First-principles data

HSE gives GaSe [F-43m] a near-Fermi-level density of states (DOS, window half-width ≈ 0.2 eV) of 0.646 states/eV per atom and a mean Fermi speed of 4.679 10⁵ m/s. PET-MAD-S 1.6 (machine-learned potential) gives CdSc4P4Se [R3m] a heat of formation of -1.10 eV per atom. PET-OMat-S (machine-learned potential) predicts that Ti3VCrN5 [R3m] (+2% equibiaxial strain in (0001), other strain components zero) has a strain energy Es of 13.54 meV per atom and an average in-plane stress (tensile positive) of 11.27 GPa. M06-SX gives HgMn2GeO6 [R3] a maximum local spin moment of 4.598 μB. HISS gives Sm4SbSe3 [I4/mmm] (remark: doubtful: the cells may be in different spin or electronic states, so their differences needn't come from the stated change) a total magnetic moment per atom of 2.88 μ_B/atom. HSE predicts that hexagonal europium trichloride has a total magnetic moment per atom of 1.50 μ_B/atom. GGA-PBEsol gives SbInO3 [Cm] (remark: doubtful: it relaxed to a cell whose proportions differ from the given one's by over 8%) an εs of 9.9. MACE-MPA-0 (machine-learned potential) gives Al4BAs3Sb2 [Cm] (remark: without LO-TO splitting) a highest optical phonon frequency at Γ of 449 1/cm. r2SCAN+D3(BJ) predicts that Ta2Sn2S7Se [P3m1] (pressure: 1 GPa) has a unit-cell parameter a of 3.518 Å, a lattice constant c of 23.43 Å, a volumetric mass density of 5.968 g cm⁻³, a ⟨dNN⟩ of 2.518 Å, a minimum first-shell distance around Ta of 2.482 Å and a longest Ta–neighbour distance in the first coordination sphere of 2.602 Å. PET-OMat-S (machine-learned potential) predicts that FeGa2Al6 [P-62m] has an elastic stiffness c44 of 21.93 GPa, a Poisson's ratio νH in the Hill approximation of 0.335, a polycrystalline P-wave velocity of 5.441 km s⁻¹, a transverse sound velocity vt of the polycrystalline aggregate of 2.713 km s⁻¹ and an elastic Debye temperature θD of 360.1 K. MACE-MPA-0 (machine-learned potential) gives Au2B2S2TeSe [C2] (remark: without LO-TO splitting) a highest optical phonon frequency at Γ of 657 1/cm. MACE-MPA-0 (machine-learned potential) predicts that TmZnIn [P63/mmc] has a shear modulus (VRH average) of 41.36 GPa, a VRH-averaged elastic modulus E of 99.64 GPa, an elastic stiffness c11 of 123.5 GPa, an elastic stiffness c12 of 33.15 GPa, an elastic stiffness c13 of 31.75 GPa and an elastic stiffness c33 of 77.56 GPa.